Within SevenNet-l3i5 (machine-learned potential), β-TaNO [P21/c] ([100] axis strained uniaxially by +3%) is found to have a strain-induced change in total energy of 7.584 meV atom⁻¹ and a uniaxial stress (+ tensile, − compressive) of 7.418 GPa. Within DFT (r2SCAN), ordered Ba0.5Sr0.5TiO3 [P4/mmm] (lattice fixed to that of BaSrHf2O6) (remark: doubtful) is found to have an electron effective mass of 0.71 m_e.